| compound | symmetry | theory | result | measured |
|---|---|---|---|---|
| GeSe$_2$Sn | No. 14 | r2SCAN+rVV10 | ρ 5.69 g cm⁻³; decomposition energy ΔE$_d$ (compound minus competing phases) 19 meV/atom; cohesive energy 3.57 eV/atom | - |
| AlBS3 | Cmc21 | DFT-r2SCAN | ρ 2.18 g cm⁻³; cohesive energy 4.55 eV/atom | - |
| AlSSi$_2$ | No. 164 | r2SCAN+D4 | ρ 2.26 g cm⁻³; decomposition energy ΔE$_d$ (compound minus competing phases) 25 meV/atom | - |
| ScNi2CuBe2 | Cmmm | DFT-r2SCAN | ρ 5.74 g cm⁻³; decomposition energy ΔE$_d$ (compound minus competing phases) 35 meV/atom; cohesive energy 4.49 eV/atom; density of states at the Fermi level 0.46 per eV per atom | - |
| CdSb2 | Pna21 | r2SCAN+rVV10 | ρ 5.58 g cm⁻³; decomposition energy ΔE$_d$ (compound minus competing phases) 38 meV/atom; cohesive energy 2.32 eV/atom | - |
| O$_2$Si | No. 12 | DFT-r2SCAN | ρ 2.66 g cm⁻³; decomposition energy ΔE$_d$ (compound minus competing phases) 311 meV/atom; cohesive energy 6.16 eV/atom | O2Si (phase not stated): density = 2.65 g/cm³ (crystalline), cohesive energy = 1864.9 kJ/mol (298 K) |
| Fe$_2$NiO$_6$Pd | No. 146 | r2SCAN+U | ρ 6.04 g cm⁻³; decomposition energy ΔE$_d$ (compound minus competing phases) 37 meV/atom | - |
| Ru$_5$Si$_3$ | No. 55 | DFT-r2SCAN | ρ 9.52 g cm⁻³; decomposition energy ΔE$_d$ (compound minus competing phases) 38 meV/atom; cohesive energy 6.14 eV/atom; density of states at the Fermi level 0.66 per eV per atom | - |
| InBO2 | P41 | DFT-r2SCAN | ρ 4.30 g cm⁻³; decomposition energy ΔE$_d$ (compound minus competing phases) 76 meV/atom; cohesive energy 5.50 eV/atom | - |
| Te$_2$Zr | No. 166 | r2SCAN+D4 | ρ 5.87 g cm⁻³; decomposition energy ΔE$_d$ (compound minus competing phases) 12 meV/atom; density of states at the Fermi level 0.18 per eV per atom | Te2Zr (P-3m1): density = 6.38 g/cm³ |
| NaSe$_2$Zr | No. 141 | DFT-r2SCAN | ρ 5.21 g cm⁻³; decomposition energy ΔE$_d$ (compound minus competing phases) 122 meV/atom; cohesive energy 4.38 eV/atom; density of states at the Fermi level 0.46 per eV per atom | - |
| Ag$_4$O$_5$W | No. 82 | r2SCAN+U | ρ 6.82 g cm⁻³; decomposition energy ΔE$_d$ (compound minus competing phases) 48 meV/atom | - |